Computed values

gaseous TiH3(SH), name: trihydrido(sulfanyl)titanium by ωB97X-D3(BJ) → zero-point vibrational energy (ZPVE) 0.713 eV, lowest normal-mode frequency (harmonic) 118 cm⁻¹, largest harmonic wavenumber 2667 cm⁻¹
gaseous B(SiH3)⁺, doublet, cation of: (silyl)boron by ωB97X-D3(BJ) → zero-point vibrational energy (ZPVE) 0.673 eV, lowest normal-mode frequency (harmonic) 410 cm⁻¹, largest harmonic wavenumber 2320 cm⁻¹
gaseous WOCl4(NHMe2)⁺, doublet, in loosely held pieces, cation of: tetrachloro(dimethylamine)oxotungsten by ωB97X-D3(BJ) → zero-point vibrational energy (ZPVE) 2.732 eV
gaseous Pt(MeCp)Me3⁻, doublet, rearranged, anion of: trimethyl(methylcyclopentadienyl)platinum by ωB97X-D3(BJ) → zero-point vibrational energy (ZPVE) 5.932 eV
gaseous AcOEt⁺, doublet, cation of: ethyl acetate by ωB97X-D3(BJ) → zero-point vibrational energy (ZPVE) 3.178 eV
gaseous GaMe2(NiPr2)⁺, doublet, cation of: (diisopropylamido)dimethylgallium by ωB97X-D3(BJ) → zero-point vibrational energy (ZPVE) 7.285 eV
gaseous ZnCl(Me-amd), name: chloro(N,N'-dimethylacetamidinato)zinc by ωB97X-D3(BJ) → zero-point vibrational energy (ZPVE) 3.623 eV
gaseous B(OH2), name: aquaboron by ωB97X-D3(BJ) (remark: the neutral has a lower form) → zero-point vibrational energy (ZPVE) 0.637 eV
gaseous cyclohexanone⁺, doublet, cation of: cyclohexanone by ωB97X-D3(BJ) → zero-point vibrational energy (ZPVE) 4.078 eV
gaseous RuO2H, name: hydridodioxoruthenium by ωB97X-D3(BJ) → zero-point vibrational energy (ZPVE) 0.344 eV
gaseous As(OH)3⁺, doublet, cation of: trihydroxyarsine by ωB97X-D3(BJ) → zero-point vibrational energy (ZPVE) 1.120 eV, lowest normal-mode frequency (harmonic) 202 cm⁻¹, largest harmonic wavenumber 3768 cm⁻¹
gaseous BBr3(CO)⁻, doublet, anion of: tribromo(carbonyl)boron by ωB97X-D3(BJ) → zero-point vibrational energy (ZPVE) 0.358 eV, lowest normal-mode frequency (harmonic) 47 cm⁻¹, largest harmonic wavenumber 1930 cm⁻¹
gaseous HfEt(NMe2)2, name: bis(dimethylamido)(ethyl)hafnium by ωB97X-D3(BJ) → zero-point vibrational energy (ZPVE) 6.170 eV
gaseous c-C4F6⁻, doublet, anion of: hexafluorocyclobutene by ωB97X-D3(BJ) → zero-point vibrational energy (ZPVE) 1.009 eV
gaseous SbFCl, name: chlorofluoroantimony by ωB97X-D3(BJ) → zero-point vibrational energy (ZPVE) 0.074 eV
gaseous AsHMe, name: hydrido(methyl)arsenic by ωB97X-D3(BJ) → zero-point vibrational energy (ZPVE) 1.183 eV, lowest normal-mode frequency (harmonic) 202 cm⁻¹, largest harmonic wavenumber 3171 cm⁻¹
gaseous Cr(CO)2⁻, quartet, anion of: dicarbonylchromium by ωB97X-D3(BJ) (remark: a ground state's spin is unsure) → zero-point vibrational energy (ZPVE) 0.367 eV, lowest normal-mode frequency (harmonic) 59 cm⁻¹, largest harmonic wavenumber 1873 cm⁻¹
gaseous RhCp(thf), name: (cyclopentadienyl)(tetrahydrofuran)rhodium by ωB97X-D3(BJ) → zero-point vibrational energy (ZPVE) 5.536 eV
gaseous Hf(OEt)⁺, singlet, cation of: ethoxohafnium by ωB97X-D3(BJ) → zero-point vibrational energy (ZPVE) 1.924 eV
gaseous S3⁻, doublet, anion of: trisulfur by ωB97X-D3(BJ) → zero-point vibrational energy (ZPVE) 0.090 eV
gaseous GeMe2Br2⁺, doublet, cation of: dibromodimethylgermane by ωB97X-D3(BJ) → zero-point vibrational energy (ZPVE) 2.067 eV
gaseous ZnMe, name: methylzinc by ωB97X-D3(BJ) → zero-point vibrational energy (ZPVE) 0.936 eV, lowest normal-mode frequency (harmonic) 457 cm⁻¹, largest harmonic wavenumber 3155 cm⁻¹
gaseous SnMe2Cl2⁺, doublet, cation of: dichlorodimethyltin by ωB97X-D3(BJ) → zero-point vibrational energy (ZPVE) 1.987 eV
gaseous ZnEt(vinyl)⁻, doublet, anion of: ethyl(vinyl)zinc by ωB97X-D3(BJ) (remark: the ion is at best metastable) → zero-point vibrational energy (ZPVE) 2.821 eV
gaseous (CF3)2CHOH⁺, doublet, cation of: hexafluoroisopropanol by ωB97X-D3(BJ) → zero-point vibrational energy (ZPVE) 1.679 eV
gaseous W(NH3), name: amminetungsten by ωB97X-D3(BJ) → zero-point vibrational energy (ZPVE) 1.026 eV, lowest normal-mode frequency (harmonic) 372 cm⁻¹, largest harmonic wavenumber 3551 cm⁻¹
gaseous Mo(PF3)5, name: pentakis(trifluorophosphine)molybdenum by ωB97X-D3(BJ) → zero-point vibrational energy (ZPVE) 1.497 eV
gaseous Mo(NtBu)F2⁻, doublet, anion of: (tert-butylimido)difluoromolybdenum by ωB97X-D3(BJ) → zero-point vibrational energy (ZPVE) 3.529 eV
gaseous TeCl(NH2)⁺, doublet, cation of: amidochlorotellurium by ωB97X-D3(BJ) → zero-point vibrational energy (ZPVE) 0.705 eV, lowest normal-mode frequency (harmonic) 151 cm⁻¹, largest harmonic wavenumber 3674 cm⁻¹
gaseous ZnFI⁺, doublet, cation of: fluoroiodozinc by ωB97X-D3(BJ) → zero-point vibrational energy (ZPVE) 0.069 eV
gaseous Ti(SMe)4⁻, doublet, anion of: tetrakis(methanethiolato)titanium by ωB97X-D3(BJ) → zero-point vibrational energy (ZPVE) 4.241 eV
gaseous TeO2(OH)2, name: dihydroxodioxotellurium by ωB97X-D3(BJ) → zero-point vibrational energy (ZPVE) 0.905 eV, lowest normal-mode frequency (harmonic) 169 cm⁻¹, largest harmonic wavenumber 3817 cm⁻¹